Q: What does BEEF-vdW give for Au6InGe (I4/mmm, No. 139)?
A: The formation energy from the elements is -0.01 eV atom⁻¹.

Task: estimate the RPA@r2SCAN result for SrLiP (P63/mmc, No. 194) (remark: doubtful: it includes the strain energy of another functional's geometry).
Answer: formation energy from the elements -1.15 eV atom⁻¹

Q: What does SevenNet-l3i5+D3(BJ) (machine-learned potential) give for SrAl2O4 (Ama2)?
A: The formation energy from the elements is -3.11 eV atom⁻¹.
As measured, SrAl2O4 (SOL-A) has a formation enthalpy of -559.4 kcal/mol (298 K).

Task: estimate the PBEsol result for Hf2AuAl (I4/mmm, No. 139).
Answer: formation energy from the elements -0.45 eV atom⁻¹

Q: What does optB88-vdW give for SrCaAuN (Cmcm, No. 63) (remark: doubtful: it includes the strain energy of another functional's geometry)?
A: The formation energy from the elements is -0.96 eV atom⁻¹.

Task: estimate the MACE-MPA-0 (machine-learned potential) result for Ir3CuAl6 (P3m1).
Answer: formation energy from the elements -0.70 eV atom⁻¹

Q: What does HSE06+D3(BJ) give for Bi2OS2 (P4/nmm)?
A: The formation energy from the elements is -0.78 eV atom⁻¹.

Q: What does r2SCAN give for TiMnFeGa (P-43m, No. 215) (remark: doubtful)?
A: The formation energy from the elements is -0.27 eV atom⁻¹.

Task: estimate the PET-OMat-S (machine-learned potential) result for Mg2Zn3S2Se3 (Imm2, No. 44).
Answer: formation energy from the elements -0.96 eV atom⁻¹

Task: estimate the PBEsol result for V6Ga2C (I4/mmm).
Answer: formation energy from the elements -0.31 eV atom⁻¹

Task: estimate the r2SCAN result for Pd2Sn (P63/mmc).
Answer: formation energy from the elements -0.50 eV atom⁻¹

Q: What does OFR2 give for TiCo3Pt5 (Imm2, No. 44) (remark: doubtful: it includes the strain energy of another functional's geometry)?
A: The formation energy from the elements is -0.35 eV atom⁻¹.